Computed values

DFT (LDA) predicts that In2PAs (P-4m2) has an elastic constant C44 of 40.44 GPa, a VRH Poisson's ratio of 0.295, a theoretical Vickers hardness (H_v, empirical model) of 4.627 GPa, a longitudinal wave velocity of the polycrystalline aggregate of 4.475 km/s, a transverse acoustic velocity v_T in polycrystalline form of 2.411 km/s and a Debye temperature from elastic constants of 269.0 K.
DFT-PBEsol gives Hg2SeTe (R3m) an elastic constant C44 of 12.06 GPa, a VRH Poisson's ratio of 0.363, a longitudinal wave velocity of the polycrystalline aggregate of 2.843 km/s, a transverse acoustic velocity v_T in polycrystalline form of 1.318 km/s and a Debye temperature from elastic constants of 139.5 K.
SevenNet-l3i5 (machine-learned potential) gives intermetallic Mg2AuCu3 (R-3m) an elastic constant C44 of 27.13 GPa.
EAM (force field) gives intermetallic Fe3Co10Pt (P3m1) an elastic constant C44 of 56.13 GPa.
MACE-MPA-0 (machine-learned potential) predicts that Li3NbO8 (I-42m) has an elastic constant C44 of 17.58 GPa, a VRH Poisson's ratio of 0.300, a longitudinal wave velocity of the polycrystalline aggregate of 5.667 km/s, a transverse acoustic velocity v_T in polycrystalline form of 3.026 km/s and a Debye temperature from elastic constants of 446.0 K.
PET-OMat-S (machine-learned potential) predicts that zirconium titanium nitride (ZrTi2N3) (I4/mmm) has an elastic constant C44 of 113.8 GPa.
PET-MAD-S 1.6 (machine-learned potential) gives scandium gallium aluminum nitride (ScGa2AlN4) (P-42m) an elastic constant C44 of 119.6 GPa.
DFT-PBEsol predicts that AlGaNP (P3m1) (remark: doubtful) has an elastic constant C44 of 49.20 GPa, a VRH Poisson's ratio of 0.286, a theoretical Vickers hardness (H_v, empirical model) of 8.285 GPa, a longitudinal wave velocity of the polycrystalline aggregate of 6.929 km/s, a transverse acoustic velocity v_T in polycrystalline form of 3.794 km/s and a Debye temperature from elastic constants of 505.9 K.
MACE-MPA-0 (machine-learned potential) predicts that yttrium scandium aluminum nitride (YSc2AlN4) (R-3m) has an elastic constant C44 of 123.4 GPa, a VRH Poisson's ratio of 0.236, a longitudinal wave velocity of the polycrystalline aggregate of 8.605 km/s, a transverse acoustic velocity v_T in polycrystalline form of 5.055 km/s and a Debye temperature from elastic constants of 737.8 K.
DFT (LDA) predicts that lead silicide (PbSi7) (I-42m) has an elastic constant C44 of 62.40 GPa, a VRH Poisson's ratio of 0.241, a longitudinal wave velocity of the polycrystalline aggregate of 6.222 km/s, a transverse acoustic velocity v_T in polycrystalline form of 3.635 km/s and a Debye temperature from elastic constants of 429.8 K.
MACE-MPA-0 (machine-learned potential) gives yttrium indium gallium oxide (YInGa2O6) (P-3m1) an elastic constant C44 of 98.15 GPa, a VRH Poisson's ratio of 0.312, a longitudinal wave velocity of the polycrystalline aggregate of 6.566 km/s, a transverse acoustic velocity v_T in polycrystalline form of 3.429 km/s and a Debye temperature from elastic constants of 493.7 K.
PET-OMat-S (machine-learned potential) gives Mn6GaBi (P-6m2) an elastic constant C44 of 39.80 GPa.
PET-MAD-S 1.6+D3(BJ) (machine-learned potential) predicts that wurtzite InP (P63mc) has an elastic constant C44 of 24.13 GPa, a VRH Poisson's ratio of 0.308, a theoretical Vickers hardness (H_v, empirical model) of 4.462 GPa, a longitudinal wave velocity of the polycrystalline aggregate of 4.725 km/s, a transverse acoustic velocity v_T in polycrystalline form of 2.488 km/s and a Debye temperature from elastic constants of 281.9 K. Experiment gives InP (F-43m) a Poisson's ratio of 0.36 and a longitudinal speed of sound of 5.13 km/s. Experiment gives InP (zinc blende, F-43m) a microindentation hardness of 430 kgf/mm² (20 g load, PMT-3 microhardness tester). Experiment gives InP (zincblende, F-43m) a transverse speed of sound of 3.1 km/s (300 K) and a Debye temperature of 420 K (273 K, calorimetric).
PET-MAD-S 1.6 (machine-learned potential) predicts that cadmium zinc sulfide (CdZn3S4) (P3m1) has an elastic constant C44 of 21.75 GPa.
GFN1-xTB (tight binding) gives Al4Ga2NP5 (P3m1) an elastic constant C44 of 29.45 GPa.
PET-OMat-S (machine-learned potential) gives Be2BVO6 (R3) an elastic constant C44 of 13.23 GPa and a VRH Poisson's ratio of 0.215.